Calculated properties

According to r²SCAN shifted to the HSE06 gap, rhodium vanadate (RhVO4) (I4_1md) has a refractive index n (λ → ∞) of 3.46, an electronic dielectric constant of 12.0, a n(589 nm) of 5.01, a zero-frequency electronic birefringence Δn(0) of 0.261, a Δn(589 nm) of 0.737 and a direct absorption onset at α = 1 μm⁻¹ of 1.73 eV.

At the r²SCAN level, Ba5(BO3)3Br (C222_1) shows an average net Bader charge per Ba atom of 1.60 e, an average net Bader charge per B atom of 2.38 e, an average net Bader charge per O atom of -1.60 e and an average net Bader charge per Br atom of -0.77 e.

At the r²SCAN+U+rVV10 level, FrMnCl3 (P6_3/mmc) shows a shortest Mn–Cl distance of 2.54 Å and a shortest Fr–Cl distance of 3.66 Å.

According to r²SCAN, Bi2ScInO6 (R3) has a Pugh ratio (K/G) of 2.37, a longitudinal elastic wave velocity (v_l) of 4.14 km/s, a shear sound velocity of 2.15 km/s, a Debye sound velocity v_D of 2.41 km/s, a T_D of 296 K and a minimum lattice thermal conductivity of 0.80 W/m·K.

At the r²SCAN level, Lu3Ir2Hg (P4/mmm) shows a magnetization M of 0.00 μB per atom.

At the r²SCAN level, CaLaPd4Ga2 (P-6m2) shows a shortest Pd–Ga distance of 2.60 Å, a shortest Ca–Pd distance of 3.00 Å and a shortest La–Pd distance of 3.06 Å.

According to r²SCAN, Bi2Cu2O2TeS (P4mm) has a S NQCC (absolute value) of 3.91 MHz and a highest pure quadrupole resonance frequency of sulfur of 1.95 MHz.

According to r²SCAN+rVV10 shifted to the HSE06 gap, NH4(HBr)Br (Imm2) has a refractive index n (λ → ∞) of 1.66, an electronic dielectric constant of 2.76, a n(589 nm) of 1.69, a zero-frequency electronic birefringence Δn(0) of 0.238, a Δn(589 nm) of 0.262 and an Abbe number (ν_d) of 34.

At the r²SCAN level, ZrWIr6 (P-6m2) shows a theoretical band gap with SOC of 0.00 eV.

According to r²SCAN + SOC, NaInCl2F2 (P2/c) has a spin-splitting energy ΔE (VB) of 0.00 meV, a valence-band spin-splitting coefficient α of 0.00 eV Å, a conduction-electron spin splitting of 0.00 meV and a coefficient α of the linear-in-k spin splitting in the conduction band of 0.00 eV Å.

At the r²SCAN level, Sr5Si4 (C2/m) shows an unscreened free-electron (Drude) plasma energy of 1.55 eV, a minimum unscreened plasma energy over polarizations of 1.17 eV, a lowest bulk plasmon energy of 11.89 eV, a percentage of solar radiation absorbed by an opaque slab of 61 %, a luminous transmittance of a 10 nm thick film of 30 % and a hyperbolic bandwidth of 0.00 eV.

At the HSE06 level, MnNb3O8 (Cm) shows a theoretical energy gap of 0.65 eV.